| Formula | Symmetry | Theory | Result |
|---|---|---|---|
| DyCd2 | P6/mmm | r2SCAN | N(E<sub>F</sub>) 0.65 per eV per atom |
| FrGa(SeO4)2 | C2/m | r2SCAN | ΔH<sub>f</sub> -1.22 eV atom⁻¹ |
| ordered VW<sub>2.5</sub>Mo<sub>0.5</sub> | Pbam | r2SCAN | average atomic basin volume of vanadium from Bader analysis 10.3 Å3; average atomic basin volume of tungsten from Bader analysis 17.0 Å3; average atomic basin volume of molybdenum from Bader analysis 16.1 Å3 |
| TlCd2NpO6 | R3 | r2SCAN | ΔH<sub>f</sub> -1.77 eV atom⁻¹ |
| Ce2(CN2)NCl | Cmmm | r2SCAN | C-site V<sub>zz</sub> -4.00 ×10²¹ V/m²; η of the EFG at C 0.05; Cl-site V<sub>zz</sub> 1.32 ×10²¹ V/m²; η of the EFG at Cl 0.15; Cl quadrupolar coupling constant C<sub>Q</sub> (absolute value) 2.62 MHz; highest pure quadrupole resonance frequency of chlorine 1.31 MHz |
| MoPd3 | R-3m | r2SCAN | average atomic basin volume of molybdenum from Bader analysis 14.0 Å3; average atomic basin volume of palladium from Bader analysis 15.3 Å3 |
| Sr2Cu2Ag | Immm | r2SCAN | ħω_p 3.85 eV; r.m.s. Fermi speed 5.74 ×10⁵ m/s; ρ<sub>0</sub> × λ 20.4 ×10⁻¹⁶ Ω m²; plasma frequency along the direction where it is lowest 3.11 eV; max. plasma freq. 4.40 eV; ρλ along the most favorable axis 16.9 ×10⁻¹⁶ Ω m² |
| MgPd<sub>12</sub>Pt<sub>3</sub> | P4/mmm | r2SCAN | Bader partial charge averaged over Mg sites 1.62 e; Bader partial charge averaged over Pd sites -0.08 e; Bader partial charge averaged over Pt sites -0.22 e |
| Ir<sub>2</sub>Ni<sub>2</sub>Rh<sub>5</sub> | P-1 | r2SCAN | Bader partial charge averaged over Ni sites 0.26 e; Bader partial charge averaged over Rh sites -0.02 e; Bader partial charge averaged over Ir sites -0.20 e |
| ClInO<sub>3</sub>Ra<sub>2</sub> | P4/nmm | r2SCAN | B/G 2.09; longitudinal sound velocity v<sub>L</sub> 3.82 km s⁻¹; transverse speed of sound 2.06 km s⁻¹; mean sound speed 2.30 km s⁻¹; θ<sub>D</sub> 251 K; amorphous limit of the lattice thermal conductivity 0.59 W/mK |
| LaSc<sub>2</sub>Zn<sub>3</sub> | P4/mmm | r2SCAN | net magnetization 0.045 T; DOS spin polarization at E<sub>F</sub> 7 % |
| CuN<sub>2</sub>STi<sub>4</sub> | P-6m2 | r2SCAN | lightness (L*) 78; a* coordinate in CIELAB color space -1; b* coordinate in CIELAB colour space 2; chroma C* 2 |
| hexagonal In<sub>2</sub>S<sub>4</sub>Zn | P-3m1 | r2SCAN+rVV10 | m<sub>h</sub> (∥ ab) 2.0 m0; effective mass of holes in the c direction 37 m0 |
| C<sub>26</sub>H<sub>28</sub>N<sub>4</sub>O<sub>10</sub> | P-1 | r2SCAN+rVV10 | energy separation between the two highest valence bands 0.02 eV |
| La<sub>3</sub>P<sub>4</sub>Sr | P2/c | r2SCAN+rVV10 | ρλ along the worst axis 24.8 ×10⁻¹⁶ Ω m² |
| Al<sub>3</sub>Cu<sub>2</sub>Sr<sub>2</sub> | C2/m | r2SCAN | distance between the nearest copper and aluminum atoms 2.51 Å; distance between the nearest strontium and copper atoms 3.11 Å |